DFT results

[hybrid DFT (HSE06)] AgCu2Sn3 (R-3c, No. 167): density of states within about 0.4 eV of the Fermi level = 0.303 states/eV per atom, energy of mixing from SnCu and SnAg in the P63/mmc structure = 21.51 meV/atom
[hybrid DFT (HSE06)] NbSi4C5 (P3m1, No. 156), Ta incorporated on the Nb sublattice, substituted fraction x = 1/7 (remark: doubtful: the cells may differ in a second way, such as a distortion that only some of them made, so their differences needn't come from the stated change): substitution energy = -0.30 eV
[BEEF-vdW] GeCu2O4 (Fddd), Te substituting for Ge, 1 in 4 (remark: not the ground state): density of states within about 0.4 eV of the Fermi level = 0.316 states/eV per atom, spin polarisation near the Fermi level = -9.11 %, net spin moment of the cell = 6.099 μB, largest spin moment on one atom = 0.534 μB
[hybrid DFT (HSE06)] Ga3IrY2 (P63/mmc, No. 194): density of states within about 0.4 eV of the Fermi level = 0.221 states/eV per atom
[DFT (PBEsol)] PtRh2Y5 (Fmmm, No. 69), neutral vacant Pt site, simulation box of 32 atoms: density of states within about 0.4 eV of the Fermi level = 0.900 states/eV per atom
[DFT (r2SCAN)] ordered Mg1.5Zn1.5La(11-20) (R3m, No. 160), t_film = 12.5 Å: work function = 3.44 eV
[HISS] PbIrNb (F-43m, No. 216): mean electron effective mass = 0.30 m_e
[DFT (PBEsol)] RhNi3 (Pm-3m), (111) surface, 8.2 Å film: surface energy = 2.20 J/m2
[r2SCAN+D3(BJ)] rutile IrO2(101), t_film = 7.7 Å: surface energy = 2.25 J/m2
[PET-OMat-S (machine-learned potential)] BaZnGa (P63/mmc): shear modulus (Hill average) = 12.05 GPa, Young's modulus (Hill average) = 32.10 GPa, elastic constant C11 = 53.17 GPa, elastic constant C12 = 30.74 GPa, elastic constant C13 = 22.22 GPa, elastic constant C33 = 37.45 GPa
[SG4] La3Ba5S8 (R-3m, No. 166), Se incorporated on the S sublattice (next to 4 Ba and 2 La), substituted fraction x = 1/16: density of states within about 0.4 eV of the Fermi level = 0.357 states/eV per atom
[SCAN+rVV10] Ba2RuN2 (I4/mmm): theoretical gap between filled and empty levels = 0.089 eV
[DFT-LDA] Co3In2O8 (C2/m) (remark: doubtful: the smearing may have much effect on the result): largest spin moment on one atom = 0.369 μB
[DFT (r2SCAN)] GaAl2Li4BSe8 (C2, No. 5): volume = 21.8 Å³/atom
[DFT-LDA] ordered In0.5Ga0.5Se (Imm2, No. 44), ultrathin sheet, number of layers: 2: ionization energy = 5.64 eV
[DFT (PBEsol)] TaNiO4(110) (I41md, No. 109), t_film = 11.6 Å: net magnetic moment = 0.17 μB/atom
[DFT (PBEsol)] Al5Mo (C2/c, No. 15), Si incorporated on the Mo sublattice, substituted fraction x = 1/6: substitution energy = 3.08 eV
[DFT (PBEsol)] Ni9Pt2Co (P4/mmm, No. 123), Mn incorporated on the Pt sublattice, substituted fraction x = 1/8: density of states within about 0.4 eV of the Fermi level = 1.419 states/eV per atom, spin polarisation near the Fermi level = -53.42 %, net spin moment of the cell = 35.95 μB, largest spin moment on one atom = 3.243 μB
[optB86b-vdW] Co2Ir2Ru, slab cut parallel to the (0001) plane, about 10 Å thick, orientation given in the ordered crystal's axes, with copper in place of the outermost iridium: work function = 4.69 eV
[DFT (r2SCAN)] Cs4KH5 (R-3m), (11-20) surface, 6.5 Å film: ionization energy = 3.07 eV
[DFT (r2SCAN)] Zr6NO2 (Pnnm, No. 58), neutral vacant N site, 36-atom supercell, referenced to the pure elements: formation energy = 3.92 eV
[HSEsol] Cu4RuY5, slab cut parallel to the (110) plane, roughly 7 angstroms thick: theoretical band gap = 0.00 eV
[TM] PdNb2S4Se2 (C2/m), Au substituting for Pd, 1 in 5: density of states within about 0.4 eV of the Fermi level = 0.189 states/eV per atom
[PBEsol+D4] NpS (Fm-3m), (001) surface, 8.1 Å film: work function = 2.88 eV